Within ωB97M-V/SMD//B3LYP-D4, the reaction Si(OH)3-OZr(OH)3 + HF2⁻ (aqueous Si–O cleavage, Zr silicate cluster model) (3 additional explicit water molecules, 1 M etchant, associative mechanism) (remark: this method missed its lab check; includes the metal's uptake of water; the metal may hold too few waters; forms with a further bridge, which can be much lower, were left out) is found to have a ΔG(separated reactants → reactant complex) at 25 °C of -47.4 kJ/mol, a ΔG of TS1 for Si-F bond formation at 25 °C with respect to the separate reactants of -15.2 kJ/mol, a free energy of intermediate 1 (adduct) at 25 °C with respect to the separated reactants of -21.3 kJ/mol, a Gibbs free energy of the second transition state (H transfer) relative to the separated reactants at 25 °C of -1.6 kJ/mol, a ΔG(IM2) relative to isolated reactants (adduct, T = 25 °C) of -22.8 kJ/mol and a G_rel of the 3rd TS (Si-O bond-breaking step, T = 25 °C, zero at isolated reactants) of -20.5 kJ/mol.
Within LAK on r2SCAN geometries, a Zn atom (bonded to 4 O at 1.90 to 2.01 Å) in InGaZnO4 with an amorphous structure (defect-free quenched configuration #6) (remark: such values missed their lab check; a learned potential made the glass) is found to have a nuclear quadrupole coupling constant C_Q of ⁶⁷Zn of -20.6 MHz.
Within r2SCAN, a Zn atom (bonded to 4 O; 2.29 Å from the defect) at interstitial H (charge +1; as a hydroxyl; nearest metals Zn at 2.3 Å, In at 2.6 Å, In at 2.7 Å, In at 2.7 Å and Zn at 3.0 Å) in amorphous indium gallium zinc oxide with an atomic ratio of In:Ga:Zn = 5:1:3 (remark: such values missed their lab check; a learned potential made the glass; the sign means little, as η is near 1) is found to have a nuclear quadrupole coupling constant C_Q of ⁶⁷Zn of 15.5 MHz and a η_Q of 0.94.
CH2CHCH2O* dissociation to CH2CHCHO* + H* at the (111) surface of copper was studied in rev-vdW-DF2 (remark: this method missed its lab check), where its reaction barrier measured from the adsorbed reactant equals 0.88 eV.
scission of surface-bound CH3CCHCCH into surface-bound CH3CCHC and CH on the Ni/Si termination of NiSi(111) was studied in r2SCAN+rVV10//rev-vdW-DF2 (remark: not checked against measurements), where its reaction energy with each species adsorbed separately equals 0.28 eV.
Within B2GP-PLYP-D3(BJ)//ωB97X-D3(BJ), the gas-phase electron-impact dissociative ionization e + NbO(OH) → Nb(OH)⁺ + O + 2e (remark: not checked against measurements) is found to have a thermodynamic threshold (T = 0 K) of 14.14 eV.
the gas-phase dissociation CuH(vtms) → Cu(vtms) + H (vtms: vinyltrimethylsilane) was studied in ωB97M-V//ωB97X-D3(BJ) (remark: not checked against measurements), where its D_0 equals 3.57 eV.
Within r2SCAN+rVV10//rev-vdW-DF2, the reaction Ir(cyclo[CCHCHCHCH])* → Ir* + cyclo[CCHCHCHCH]* on Ir(211) (remark: this method puts whole depositions too far uphill) is found to have a reaction energy with each species adsorbed separately of 0.16 eV.